Computed values

PBE0 run on chalcopyrite ZnGeP2 (I-42d) (remark: the highest of several in any direction) finished: ω_LO(Γ) = 415 cm⁻¹
r²SCAN+D4 run on beta-Mo₂Bi₂O₉ (remark: the highest of several in any direction) finished: ω_LO(Γ) = 927 cm⁻¹
B3LYP run on anatase (titanium dioxide) (remark: the highest of several in any direction) finished: ω_LO(Γ) = 862 cm⁻¹
r²SCAN+D4 run on palmierite-type barium orthovanadate (remark: the highest of several in any direction) finished: ω_LO(Γ) = 938 cm⁻¹